Computed values

crystal & symmetry & theory & result \\
\hline
AuTe2Br & Cmcm & r²SCAN+rVV10 & effective hole mass m$_{h}$* along the direction of largest mass 1.37 m₀; energy separation between the highest and second-highest valence bands at the VBM k-point 0.66 eV; minimum energy separation to the next conduction band for states near the CBM 0.00 eV; minimum energy spacing between the highest and second-highest valence bands near the band edge 0.35 eV; electron effective mass averaged in the layer plane 0.22 m₀ \\
β-lithium metatitanate & - & r²SCAN+rVV10 & effective hole mass m$_{h}$* along the direction of largest mass 3.08 m₀; energy separation between the highest and second-highest valence bands at the VBM k-point 0.20 eV; minimum energy separation to the next conduction band for states near the CBM 0.09 eV; minimum energy spacing between the highest and second-highest valence bands near the band edge 0.00 eV; abs(E$_{c}$↑ − E$_{c}$↓) 0.00 eV; splitting between the spin-up and spin-down valence band maxima 0.00 eV \\
Cs$_{2}$Au$_{2}$P$_{2}$S$_{6}$ & C2/m, #12 & r²SCAN+rVV10 & effective hole mass m$_{h}$* along the direction of largest mass 6.67 m₀; energy separation between the highest and second-highest valence bands at the VBM k-point 0.37 eV; minimum energy separation to the next conduction band for states near the CBM 0.60 eV; minimum energy spacing between the highest and second-highest valence bands near the band edge 0.16 eV; average effective mass of the heavier carrier 1.62 m₀ \\
HP3-silicon disulfide & - & r²SCAN+rVV10 & effective hole mass m$_{h}$* along the direction of largest mass 1.31 m₀; energy separation between the highest and second-highest valence bands at the VBM k-point 0.64 eV; minimum energy separation to the next conduction band for states near the CBM 1.16 eV; minimum energy spacing between the highest and second-highest valence bands near the band edge 0.33 eV \\